According to DFT-r2SCAN, La$_3$Ni$_2$RhSn$_3$ (space group P$\bar{6}$2m, no. 189) has a La-5d N(E$_F$) per eV per La atom of 0.39, a La-4f N(E$_F$) per eV per La atom of 0.054, a Ni-3d N(E$_F$) per eV per Ni atom of 0.29, a Rh-4d N(E$_F$) per eV per Rh atom of 0.26, a Sn-5s N(E$_F$) per eV per Sn atom of 0.012 and a Sn-5p N(E$_F$) per eV per Sn atom of 0.29.

According to r2SCAN+U, FeScO$_3$ (space group Pnma, no. 62) has an electron band mass of 3.40 mₑ.

According to DFT-HSE06, GeN$_4$H$_{10}$F$_6$ (space group P2$_1$/c, no. 14) has a computed lowest direct bandgap of 6.99 eV and a computed electronic band gap E$_g$ with SOC included of 6.99 eV.

At the DFT-r2SCAN level, Sc$_5$Ge$_2$As (space group I4/mcm, no. 140) shows a number of 3d electrons per scandium atom in filled states of 1.9, a mean energy of the filled scandium 3d states measured from the Fermi level of -1.67 eV, a number of 4s electrons per germanium atom in filled states of 1.4, a mean energy of the filled germanium 4s states measured from the Fermi level of -8.86 eV, a number of 4p electrons per germanium atom in filled states of 3.3 and a mean energy of the filled germanium 4p states measured from the Fermi level of -2.68 eV.

According to r2SCAN+rVV10, CsLiNp2Te4 (space group Cmcm) has a band center ε_5s − E$_{VBM}$ of occupied Te states of -10.62 eV, a number of 5p electrons per tellurium atom in filled states of 4.7 and a band center ε_5p − E$_{VBM}$ of occupied Te states of -2.15 eV.

According to DFT-r2SCAN, Ca$_2$Ni$_3$AuGe$_4$ (space group P$\bar{4}$m2, no. 115) has a number of 3d electrons per nickel atom in filled states of 8.9, a mean energy of the filled nickel 3d states measured from the Fermi level of -2.00 eV, a number of 5d electrons per gold atom in filled states of 9.6, a mean energy of the filled gold 5d states measured from the Fermi level of -5.55 eV, a number of 4s electrons per germanium atom in filled states of 1.6 and a mean energy of the filled germanium 4s states measured from the Fermi level of -8.94 eV.

At the r2SCAN+U level, WOF$_3$ (space group P2$_1$2$_1$2$_1$, no. 19) shows a zz component of the W electric-field-gradient tensor in its principal axis system of -24.3 ×10²¹ V/m², an asymmetry parameter of the electric field gradient at W of 0.13, a zz component of the O electric-field-gradient tensor in its principal axis system of 3.40 ×10²¹ V/m², an asymmetry parameter of the electric field gradient at O of 0.24, an absolute value of the nuclear quadrupole coupling constant of oxygen of 2.10 MHz and a highest O NQR frequency of 0.624 MHz.

At the DFT-r2SCAN level, Sr$_3$Ag$_2$Zn$_2$ (space group C2/m, no. 12) shows an interband ε$_2$ at 0.5 eV of 87, an interband ε$_2$ at 0.75 eV of 48, an interband ε$_2$ at 1 eV of 29, an interband ε$_2$ at 1.25 eV of 20, an interband ε$_2$ at 1.5 eV of 14 and an interband ε$_2$ at 2 eV of 9.7.